## a-InGaZnO4 cooled at a rate of 3 × 10¹² K/s, O atom (bonded to 2 In and 1 Ga; 3.02 Å from the defect) at an O vacancy holding one H (charge +1; as H on metal; the missing O was bonded to 1 Ga and 3 Zn; nearest metals Ga at 1.8 Å, Zn at 1.9 Å, Zn at 2.9 Å, Zn at 3.1 Å and Ga at 3.3 Å)
r²SCAN results
remark: not checked against measurements; a learned potential made the glass; includes a lasting rearrangement of the glass; without the cell's charged background, about 0.2 eV higher per unit of positive charge; with the core hole its sign may differ
initial-state O 1s binding-energy shift (relative to its element's mean in the defect-free film): -0.28 eV
initial-state O 1s binding-energy shift (relative to the same atom without the defect): 0.08 eV